## HgTeO$_{3}$ (Aem2)
r2SCAN+rVV10 results
ε$_{s}$: 47

## BiTl$_{2}$KCl$_{6}$ (R$\bar{3}$)
r2SCAN+rVV10 results
ε$_{s}$: 12